According to r2SCAN0, a Pb dopant on a Ga site (site 3 of 3) in Ga3Al3P2As4 (#156) (on 1 of 9 sublattice sites) (remark: doubtful: the moment doesn't fit the electron count, so bands are partly filled on this k-mesh) has a computed largest energy gap near the Fermi level of 0.879 eV, a computed energy of the lowest unoccupied state relative to the highest occupied state of 0.000 eV, a total spin magnetic moment of the cell of 0.500 μ_B and a maximum local spin moment of 0.054 μ_B.